Relaxed structures from a DFT study of the reaction Br* + H* → HBr(g) (recombinative desorption) at two neighbouring top atoms (Ge-Br and Sn-H) on otherwise H-covered Ge(111)

They can include metastable forms and reference structures, such as a clean host or a free molecule. Learned potentials proposed many of the starting structures, and made any amorphous part.

A slab (BrGe71H17Sn), relaxed in r2SCAN+rVV10 with the first 27 atoms held:
90
Lattice="12.0007 0 0 -6.0004 10.3929 0 0 0 30" pbc="T T F"
H 0 0 6
H 4 0 6
H 8.001 0 6
H -2 3.464 6
H 2 3.464 6
H 6 3.464 6
H -4 6.929 6
H 0 6.929 6
H 4 6.929 6
Ge 0 0 7.54
Ge 4 0 7.54
Ge 8.001 0 7.54
Ge -2 3.464 7.54
Ge 2 3.464 7.54
Ge 6 3.464 7.54
Ge -4 6.929 7.54
Ge 0 6.929 7.54
Ge 4 6.929 7.54
Ge 0 2.309 8.357
Ge 4 2.309 8.357
Ge 8.001 2.309 8.357
Ge -2 5.774 8.357
Ge 2 5.774 8.357
Ge 6 5.774 8.357
Ge -4 9.238 8.357
Ge 0 9.238 8.357
Ge 4 9.238 8.357
Ge 0.002 2.307 10.795
Ge 4.003 2.306 10.795
Ge 8.004 2.307 10.795
Ge -1.997 5.772 10.795
Ge 2.002 5.772 10.795
Ge 6.004 5.772 10.791
Ge -3.997 9.238 10.792
Ge 0.002 9.237 10.794
Ge 4.003 9.238 10.794
Ge 2.003 1.151 11.615
Ge 6.005 1.152 11.613
Ge 10.006 1.153 11.619
Ge 0.004 4.615 11.617
Ge 4.005 4.617 11.606
Ge 8.005 4.617 11.608
Ge -1.997 8.082 11.609
Ge 2.004 8.082 11.611
Ge 6.005 8.081 11.604
Ge 4.009 4.614 14.048
Ge 6.011 8.082 14.046
Ge 2.007 1.145 14.062
Ge 6.008 1.15 14.059
Ge 10.007 1.151 14.069
Ge 0.005 4.614 14.065
Ge 8.007 4.615 14.051
Ge -1.998 8.083 14.053
Ge 2.006 8.082 14.057
Ge -1.997 3.462 14.884
Ge 2.012 3.457 14.87
Ge 6.009 3.461 14.871
Ge -3.994 6.923 14.871
Ge 0.004 6.927 14.868
Ge 4.013 6.925 14.86
Ge -5.993 10.383 14.885
Ge -1.99 10.388 14.881
Ge 2.008 10.388 14.883
Ge 2.084 3.474 17.31
Ge 6.012 3.461 17.31
Ge 9.938 3.502 17.323
Ge -3.993 6.925 17.31
Ge -0.014 6.934 17.311
Ge 4.036 6.935 17.302
Ge 6.01 10.309 17.324
Ge -1.992 10.389 17.322
Ge 2.013 10.387 17.325
Ge 2.027 5.789 18.015
Ge 4.045 2.304 18.11
Ge 7.986 2.307 18.105
Ge -2.011 5.788 18.109
Ge 6.017 5.764 18.104
Ge -3.98 9.209 18.105
Ge 0.011 9.236 18.11
Ge 4.002 9.212 18.112
Sn 0.007 2.307 18.301
H 4.035 2.308 19.649
H 7.99 2.313 19.646
H -2.007 5.789 19.649
H 6.018 5.77 19.644
H -3.981 9.207 19.646
H 0.007 9.228 19.65
H 4.014 9.204 19.652
H 0.012 2.286 20.019
Br 2.024 5.772 20.371

A slab (Ge71H16Sn), relaxed in r2SCAN+rVV10 with the first 27 atoms held:
88
Lattice="12.0007 0 0 -6.0004 10.3929 0 0 0 30" pbc="T T F"
H 0 0 6
H 4 0 6
H 8.001 0 6
H -2 3.464 6
H 2 3.464 6
H 6 3.464 6
H -4 6.929 6
H 0 6.929 6
H 4 6.929 6
Ge 0 0 7.54
Ge 4 0 7.54
Ge 8.001 0 7.54
Ge -2 3.464 7.54
Ge 2 3.464 7.54
Ge 6 3.464 7.54
Ge -4 6.929 7.54
Ge 0 6.929 7.54
Ge 4 6.929 7.54
Ge 0 2.309 8.357
Ge 4 2.309 8.357
Ge 8.001 2.309 8.357
Ge -2 5.774 8.357
Ge 2 5.774 8.357
Ge 6 5.774 8.357
Ge -4 9.238 8.357
Ge 0 9.238 8.357
Ge 4 9.238 8.357
Ge 0.003 2.31 10.796
Ge 4.004 2.307 10.795
Ge 8.002 2.307 10.793
Ge -1.995 5.775 10.795
Ge 2.002 5.775 10.795
Ge 5.999 5.769 10.792
Ge -3.994 9.235 10.799
Ge 0.005 9.236 10.794
Ge 4.001 9.234 10.794
Ge 2.004 1.155 11.615
Ge 6.005 1.152 11.611
Ge 10.006 1.152 11.608
Ge 0.006 4.617 11.616
Ge 3.998 4.613 11.614
Ge 8.006 4.616 11.6
Ge -1.991 8.081 11.617
Ge 2.004 8.082 11.617
Ge 6.004 8.079 11.604
Ge 7.985 4.628 14.041
Ge 5.995 8.046 14.048
Ge 9.998 1.149 14.058
Ge 2.018 1.157 14.07
Ge 6.011 1.154 14.055
Ge 0.013 4.636 14.069
Ge 4.009 4.627 14.062
Ge -1.975 8.072 14.064
Ge 2.01 8.07 14.061
Ge -1.999 3.471 14.841
Ge -5.989 10.371 14.828
Ge 2.001 3.467 14.904
Ge 6.005 3.46 14.88
Ge -3.985 6.931 14.869
Ge 0.022 6.931 14.924
Ge 3.997 6.921 14.921
Ge -1.984 10.383 14.869
Ge 2.005 10.38 14.876
Ge 4.035 -0.001 17.303
Ge 6.015 3.48 17.32
Ge 9.886 3.552 17.306
Ge -3.986 6.905 17.305
Ge 6.014 10.213 17.29
Ge 2.01 10.382 17.315
Ge 2.196 3.726 17.392
Ge 0.152 6.862 17.372
Ge 3.903 6.858 17.369
Sn 0.087 2.329 17.766
Ge 4.044 2.304 18.093
Ge 7.976 2.294 18.095
Ge -1.955 5.84 18.089
Ge 5.99 5.797 18.094
Ge -3.937 9.195 18.082
Ge 0.017 9.201 18.088
Ge 3.981 9.173 18.092
Ge 2.045 5.847 18.656
H 4.075 2.297 19.634
H 8.009 2.319 19.635
H -2.021 5.77 19.628
H 6.041 5.765 19.636
H -3.978 9.207 19.622
H 4.026 9.24 19.632
H 0.018 9.262 19.631

A slab (Ge71H16Sn), relaxed in r2SCAN+rVV10 with the first 27 atoms held:
88
Lattice="12.0007 0 0 -6.0004 10.3929 0 0 0 30" pbc="T T F"
H 0 0 6
H 4 0 6
H 8.001 0 6
H -2 3.464 6
H 2 3.464 6
H 6 3.464 6
H -4 6.929 6
H 0 6.929 6
H 4 6.929 6
Ge 0 0 7.54
Ge 4 0 7.54
Ge 8.001 0 7.54
Ge -2 3.464 7.54
Ge 2 3.464 7.54
Ge 6 3.464 7.54
Ge -4 6.929 7.54
Ge 0 6.929 7.54
Ge 4 6.929 7.54
Ge 0 2.309 8.357
Ge 4 2.309 8.357
Ge 8.001 2.309 8.357
Ge -2 5.774 8.357
Ge 2 5.774 8.357
Ge 6 5.774 8.357
Ge -4 9.238 8.357
Ge 0 9.238 8.357
Ge 4 9.238 8.357
Ge 0.001 2.305 10.794
Ge 4.002 2.305 10.795
Ge 8.005 2.306 10.794
Ge -1.999 5.772 10.793
Ge 2.001 5.771 10.795
Ge 6.006 5.772 10.798
Ge -3.999 9.241 10.797
Ge 0.001 9.239 10.791
Ge 4.005 9.241 10.793
Ge 2.003 1.159 11.623
Ge 6.005 1.152 11.61
Ge 10.006 1.152 11.62
Ge 0.002 4.614 11.609
Ge 4.002 4.614 11.606
Ge 8.008 4.613 11.614
Ge -1.993 8.08 11.608
Ge 2.004 8.083 11.601
Ge 6.002 8.082 11.613
Ge 2.005 8.092 14.048
Ge 1.997 1.143 14.076
Ge 6.006 1.147 14.053
Ge 10.018 1.153 14.065
Ge -0.011 4.603 14.059
Ge 4.005 4.603 14.056
Ge 8.024 4.606 14.058
Ge -2.011 8.092 14.053
Ge 6.025 8.107 14.061
Ge 0.007 6.921 14.836
Ge 4.012 6.923 14.823
Ge 0.004 0.008 14.934
Ge 4.008 0.001 14.887
Ge 8.013 0.003 14.875
Ge -1.99 3.447 14.921
Ge 1.995 3.471 14.888
Ge 6.017 3.458 14.858
Ge 8.006 6.915 14.868
Ge 8.02 0.004 17.314
Ge 6.025 3.438 17.289
Ge -3.975 6.93 17.301
Ge -0.036 6.932 17.312
Ge 4.062 6.95 17.296
Ge -2.007 10.381 17.328
Ge 0.014 0.074 17.382
Ge 1.928 3.34 17.386
Ge -1.907 3.395 17.367
Ge 2.032 5.722 17.662
Ge 4.034 2.314 18.075
Ge 8.028 2.324 18.08
Ge -2.018 5.717 18.075
Ge 6.04 5.741 18.067
Ge -4.018 9.221 18.092
Ge 0.019 9.248 18.085
Ge 4.029 9.247 18.083
Sn -0.02 2.283 18.883
H 4.052 2.3 19.617
H 7.978 2.297 19.622
H -1.988 5.802 19.615
H 6.012 5.766 19.608
H -3.968 9.191 19.634
H 0.017 9.206 19.626
H 3.99 9.18 19.624

A slab (Ge71H18Sn), relaxed in r2SCAN+rVV10 with the first 27 atoms held:
90
Lattice="12.0007 0 0 -6.0004 10.3929 0 0 0 30" pbc="T T F"
H 0 0 6
H 4 0 6
H 8.001 0 6
H -2 3.464 6
H 2 3.464 6
H 6 3.464 6
H -4 6.929 6
H 0 6.929 6
H 4 6.929 6
Ge 0 0 7.54
Ge 4 0 7.54
Ge 8.001 0 7.54
Ge -2 3.464 7.54
Ge 2 3.464 7.54
Ge 6 3.464 7.54
Ge -4 6.929 7.54
Ge 0 6.929 7.54
Ge 4 6.929 7.54
Ge 0 2.309 8.357
Ge 4 2.309 8.357
Ge 8.001 2.309 8.357
Ge -2 5.774 8.357
Ge 2 5.774 8.357
Ge 6 5.774 8.357
Ge -4 9.238 8.357
Ge 0 9.238 8.357
Ge 4 9.238 8.357
Ge 0.003 2.308 10.796
Ge 4.002 2.307 10.795
Ge 8.004 2.307 10.795
Ge -1.996 5.772 10.795
Ge 2.001 5.772 10.795
Ge 6.003 5.772 10.791
Ge -3.997 9.238 10.795
Ge 0.003 9.237 10.794
Ge 4.002 9.238 10.795
Ge 2.003 1.153 11.617
Ge 6.005 1.152 11.611
Ge 10.006 1.153 11.617
Ge 0.004 4.615 11.617
Ge 4.004 4.617 11.605
Ge 8.004 4.617 11.605
Ge -1.995 8.081 11.611
Ge 2.004 8.081 11.611
Ge 6.005 8.081 11.605
Ge 4.007 4.615 14.048
Ge 8.006 4.616 14.048
Ge 6.007 8.079 14.048
Ge 2.007 1.151 14.067
Ge 6.007 1.15 14.057
Ge 10.007 1.151 14.066
Ge 0.007 4.615 14.067
Ge -1.993 8.08 14.057
Ge 2.006 8.08 14.057
Ge -1.997 3.463 14.879
Ge 2.013 3.462 14.88
Ge 6.009 3.461 14.867
Ge -3.993 6.923 14.867
Ge 0.008 6.925 14.877
Ge 4.01 6.923 14.866
Ge -5.992 10.383 14.879
Ge -1.99 10.387 14.877
Ge 2.007 10.387 14.877
Ge 2.084 3.501 17.318
Ge 6.01 3.46 17.305
Ge 9.936 3.502 17.317
Ge -3.992 6.922 17.305
Ge 0.01 6.921 17.318
Ge 4.012 6.922 17.305
Ge 6.011 10.302 17.317
Ge -1.991 10.388 17.317
Ge 2.012 10.388 17.318
Ge 4.039 2.305 18.1
Ge 7.984 2.306 18.099
Ge -2.005 5.79 18.1
Ge 2.029 5.79 18.099
Ge 6.012 5.767 18.091
Ge -3.977 9.207 18.099
Ge 0.012 9.232 18.098
Ge 4.001 9.206 18.099
Sn 0.01 2.303 18.279
H 4.04 2.307 19.642
H 7.989 2.309 19.641
H -2.005 5.784 19.642
H 2.033 5.785 19.641
H 6.014 5.766 19.634
H -3.98 9.206 19.641
H 0.014 9.23 19.64
H 4.008 9.205 19.641
H 0.014 2.3 20.001

A slab (Ge71H16Sn, net moment 0.9 μB), relaxed in r2SCAN+rVV10 with the first 27 atoms held:
88
Lattice="12.0007 0 0 -6.0004 10.3929 0 0 0 30" pbc="T T F"
H 0 0 6
H 4 0 6
H 8.001 0 6
H -2 3.464 6
H 2 3.464 6
H 6 3.464 6
H -4 6.929 6
H 0 6.929 6
H 4 6.929 6
Ge 0 0 7.54
Ge 4 0 7.54
Ge 8.001 0 7.54
Ge -2 3.464 7.54
Ge 2 3.464 7.54
Ge 6 3.464 7.54
Ge -4 6.929 7.54
Ge 0 6.929 7.54
Ge 4 6.929 7.54
Ge 0 2.309 8.357
Ge 4 2.309 8.357
Ge 8.001 2.309 8.357
Ge -2 5.774 8.357
Ge 2 5.774 8.357
Ge 6 5.774 8.357
Ge -4 9.238 8.357
Ge 0 9.238 8.357
Ge 4 9.238 8.357
Ge 0.001 2.307 10.795
Ge 4.001 2.306 10.795
Ge 8.005 2.306 10.793
Ge -1.997 5.771 10.794
Ge 2.001 5.771 10.796
Ge 6.005 5.772 10.797
Ge -3.999 9.24 10.791
Ge 0.003 9.238 10.792
Ge 4.004 9.24 10.794
Ge 1.999 1.157 11.623
Ge 6.002 1.154 11.615
Ge 10.002 1.154 11.624
Ge 0.001 4.617 11.621
Ge 4 4.617 11.616
Ge 8.005 4.615 11.618
Ge -1.999 8.083 11.608
Ge 2.002 8.083 11.612
Ge 6.001 8.085 11.615
Ge -2.004 8.088 14.05
Ge 1.996 1.143 14.07
Ge 6.006 1.148 14.057
Ge 10.015 1.155 14.068
Ge -0.001 4.604 14.071
Ge 3.999 4.606 14.066
Ge 8.025 4.605 14.062
Ge 2.005 8.085 14.06
Ge 6.02 8.104 14.058
Ge 0 0.009 14.931
Ge 4.001 0 14.888
Ge 8.008 0.003 14.885
Ge -1.99 3.452 14.931
Ge 1.993 3.463 14.912
Ge 6.009 3.464 14.869
Ge 0 6.925 14.861
Ge 4.009 6.927 14.854
Ge 8.002 6.922 14.868
Ge 8.021 0.003 17.323
Ge 6.021 3.443 17.299
Ge -3.975 6.926 17.299
Ge -0.018 6.924 17.323
Ge 4.046 6.941 17.309
Ge -2.001 10.384 17.327
Ge 0.019 0.075 17.374
Ge -1.902 3.399 17.376
Ge 1.934 3.361 17.386
Ge 2.026 5.733 17.845
Ge 4.019 2.318 18.083
Ge 8.024 2.329 18.085
Ge -2.016 5.73 18.081
Ge 6.03 5.755 18.075
Ge -4.018 9.224 18.087
Ge 0.013 9.242 18.091
Ge 4.031 9.246 18.089
Sn -0.009 2.286 18.883
H 4.052 2.294 19.625
H 7.974 2.302 19.627
H -2.01 5.803 19.622
H 6.024 5.768 19.616
H -3.975 9.196 19.629
H 0.008 9.226 19.633
H 3.998 9.206 19.63
